Simulation summary

* Sn2In3PtY3 (P-62m), (10-10) slab, film thickness 6.5 Å: DFT-PBEsol density of states within about 0.2 eV of the Fermi level 0.508 states/eV per atom
* Pd3Te2 (Cmcm), (100) surface, 3.9 Å film: DFT-PBEsol density of states within about 0.2 eV of the Fermi level 0.619 states/eV per atom
* Mg3Ba (P63/mmc): r2SCAN+rVV10 density of states within about 0.2 eV of the Fermi level 0.900 states/eV per atom
* SnNiSb (Pmn21), (100) slab, film thickness 10.3 Å: DFT-HSE06 density of states within about 0.2 eV of the Fermi level 0.419 states/eV per atom
* WMoPt4 (P4/mmm), (110) surface, 3.9 Å film: r2SCAN+SOC density of states within about 0.2 eV of the Fermi level 1.032 states/eV per atom
* Co7Cu (Imm2), (100) surface, 6.1 Å film: DFT-PBEsol density of states within about 0.2 eV of the Fermi level 1.069 states/eV per atom, spin polarisation near the Fermi level -71.87 %, largest spin moment on one atom 1.910 μB
* VIr5 (Cmmm), (100) surface, 7.6 Å film: HISS density of states within about 0.2 eV of the Fermi level 0.642 states/eV per atom
* Mo8WNb2 (C2/m), (001) slab, film thickness 20.4 Å: DFT-PBEsol density of states within about 0.2 eV of the Fermi level 0.713 states/eV per atom
* Ni4Cu3Al (I4/mmm), (100) surface, 5.4 Å film: HSE12s density of states within about 0.2 eV of the Fermi level 0.409 states/eV per atom
* BaSbAs (P3m1), (11-20) slab, film thickness 7.2 Å: r2SCAN+SOC density of states within about 0.2 eV of the Fermi level 0.433 states/eV per atom
* AgPd8Fe2, (100)-cut slab, around 13 Å in thickness, indices relative to the ordered structure's axes, outermost Fe exchanged for Mn: DFT-HSE06 density of states within about 0.2 eV of the Fermi level 0.359 states/eV per atom, spin polarisation near the Fermi level -34.91 %, largest spin moment on one atom 4.475 μB
* Zn5PtY6 (Cmmm), (010) slab, film thickness 22.3 Å: DFT-PBEsol density of states within about 0.2 eV of the Fermi level 0.807 states/eV per atom
* Al3Fe4 (I4/mmm), (001) slab, film thickness 9.8 Å: DFT-HSE06 density of states within about 0.2 eV of the Fermi level 0.277 states/eV per atom, largest spin moment on one atom 2.897 μB
* YLaBC2 (I4mm), (100) slab, film thickness 5.6 Å: r2SCAN+SOC density of states within about 0.2 eV of the Fermi level 0.606 states/eV per atom
* InPdLa (P-62m), (10-10) slab, film thickness 6.6 Å: DFT-r2SCAN density of states within about 0.2 eV of the Fermi level 0.672 states/eV per atom
* Au2MgSrGe2 (P-3m1): DFT (LDA) density of states within about 0.2 eV of the Fermi level 0.365 states/eV per atom
* GaAu5Sc6 (Cmmm), (010) slab, film thickness 14.3 Å: DFT-r2SCAN (remark: doubtful) density of states within about 0.2 eV of the Fermi level 0.559 states/eV per atom
* PtSeTe (P21/m), (010) slab, film thickness 9.8 Å: DFT-HSE06 density of states within about 0.2 eV of the Fermi level 0.246 states/eV per atom
* IrHf2Si2 (Immm), (100) slab, film thickness 5.6 Å: DFT-r2SCAN density of states within about 0.2 eV of the Fermi level 0.606 states/eV per atom
* HfPo (Fm-3m), (001) slab, film thickness 11.9 Å: DFT-r2SCAN density of states within about 0.2 eV of the Fermi level 1.041 states/eV per atom
* Nb11Mo (Cmmm), (010) surface, 13.8 Å film: DFT-r2SCAN density of states within about 0.2 eV of the Fermi level 1.286 states/eV per atom
* Cr2W6V3 (C2/m), (110) slab, film thickness 4.2 Å: DFT-r2SCAN density of states within about 0.2 eV of the Fermi level 1.151 states/eV per atom
* Mn4Al3 (I4/mmm), (001) surface, 10.4 Å film: DFT-HSE06 density of states within about 0.2 eV of the Fermi level 0.624 states/eV per atom
* ordered W0.5Mo0.5Al (P4mm): DFT-PBEsol density of states within about 0.2 eV of the Fermi level 0.474 states/eV per atom, mean Fermi velocity 4.542 10⁵ m/s, shear modulus (Hill average) 111.0 GPa, Young's modulus (Hill average) 277.8 GPa, elastic constant C11 308.3 GPa, elastic constant C12 120.2 GPa
* Ga2Sc4O (I4/mmm), (100) slab, film thickness 6.3 Å: DFT-PBEsol density of states within about 0.2 eV of the Fermi level 1.122 states/eV per atom
* AuNb (Cmme), (100) slab, film thickness 7.2 Å: r2SCAN+D3(BJ) density of states within about 0.2 eV of the Fermi level 0.610 states/eV per atom
* TiPd4 (I4/m), (110) surface, 4.4 Å film: r2SCAN-L density of states within about 0.2 eV of the Fermi level 1.044 states/eV per atom
* AgAu2RhMg4 (R-3m), (11-20) slab, film thickness 6.8 Å: DFT-r2SCAN (remark: doubtful) density of states within about 0.2 eV of the Fermi level 0.398 states/eV per atom
* AuMoV2 (P4/mmm), (110) slab, film thickness 4.4 Å: HISS density of states within about 0.2 eV of the Fermi level 0.618 states/eV per atom
* ReMoSe4 (Pmmn), two-dimensional crystal, 1L: HISS density of states within about 0.2 eV of the Fermi level 0.377 states/eV per atom
* Ta5Pd (P4/mmm), (110) surface, 7.0 Å film: DFT-r2SCAN density of states within about 0.2 eV of the Fermi level 1.189 states/eV per atom
* MoTiC (R3m), (11-20) slab, film thickness 7.5 Å: DFT-r2SCAN (remark: doubtful: the cells may differ in a second way, such as a distortion that only some of them made, so their differences needn't come from the stated change) density of states within about 0.2 eV of the Fermi level 0.722 states/eV per atom